First-principles data

rhombohedral YNbNi2Sn2 in R3m was studied in LAK, where its effective mass of electrons equals 0.56 m_e. Within HSE06, hexagonal Zr2Te in P6_3/mmc is found to have a D(E) averaged from about 0.2 eV below to about 0.2 eV above E_F of 0.342 states/eV per atom, a G_VRH of 59.50 GPa, a Young's modulus (Voigt–Reuss–Hill average) of 149.4 GPa, an elastic constant C11 of 149.2 GPa, an elastic constant C12 of 60.90 GPa and an elastic constant C13 of 72.59 GPa.